Crystal	Symmetry	Case	Method	Remark	Result
Ru2CoCuAl2(101) slab	P4/mmm, No. 123	8.3 Å film	HSE06	doubtful: it includes the strain energy of another functional's geometry	surface energy per unit area 2.42 J m⁻²
Ba2VO4	I4/mmm	(001) surface, 13.3 Å film	LDA	-	surface energy per unit area 0.57 J m⁻²
Ga2AlSb3	P31m, No. 157	tin atom occupying an antimony lattice site (next to 4 Ga), 1 in 18	r²SCAN	doubtful	substitutional energy 0.75 eV
La2Pt2Ge3	P21/m, No. 11	yttrium atom occupying a lanthanum lattice site (9-fold site), 1 in 8	HSE06	-	N(E) within ~0.4 eV of EF 0.287 states/eV per atom